Simulation summary

HSE06 on r2SCAN geometries predicts that a Ga atom (bonded to 4 O; to 5 O without the defect; 2.84 Å from the defect) at interstitial H (charge +1; as a hydroxyl; nearest metals Zn at 2.2 Å, Zn at 2.4 Å, In at 2.5 Å, Ga at 2.7 Å and Ga at 2.8 Å) in amorphous InGaZnO4 (remark: such values missed their lab check; a learned potential made the glass) has a ⁷¹Ga quadrupole coupling C_Q (eQV_zz/h) of 23.8 MHz.